Compound, Space group, Case, Method, Remark, Result
hafnium zirconate, Pc, "defect pair of a Mg dopant on a Hf site and H at an interstitial site (Mg_{Hf}–Hᵢ), spin-polarized, total moment 1 μB at charge state 0 and 0 μB at charge state -1, not the lowest-energy structure but a metastable one at charge state -1", DFT (r2SCAN), one charge is never the lowest (negative U); this method missed its lab check, acceptor ionization energy (-/0) 0.30 eV; transition level ε(-/0) measured down from the CBM 4.17 eV
CoPtO2, R-3m, -, r2SCAN + SOC, not checked against measurements, "ρ₀λ product along a (constant mean free path approximation) 15.0 ×10⁻¹⁶ Ω m²; ρ₀λ product along c (constant mean free path approximation) 36400 ×10⁻¹⁶ Ω m²; (ρ₀λ)_avg, average over transport directions, constant mean free path 22.5 ×10⁻¹⁶ Ω m²"
"Ge(111) with a full layer of H, one on each top Ge atom", -, "etch step (*Ge)GeI3 + I(g) → *Ge• + GeI4(g) (I• breaking the last Ge-Ge back bond; once the site has reacted with 2 HI), 1.25 nm² slab cell", rev-vdW-DF2//r2SCAN+rVV10, not checked against measurements; its electronic state is in doubt; without the halogen atom's spin-orbit coupling, "overall reaction energy, separated reactants to separated products -1.22 eV"
HfF₄* dissociation to HfF₃* + F* over Si-terminated HfSi(210) (lattice constants b < c < a), -, -, harmonic transition-state theory on r2SCAN+rVV10//rev-vdW-DF2, the same calculation in rev-vdW-DF2 missed its lab check on barriers, "log10(k1/s⁻¹), forward step, T = 200 °C 3.5; log10(k1/s⁻¹), forward step, T = 300 °C 5.3; log10(k1/s⁻¹), forward step, T = 400 °C 6.5; log10 of the reverse reaction rate per site in s⁻¹ at unit coverages and 300 °C 9.1; reactive sticking coefficient at 300 °C (log10) 0.0"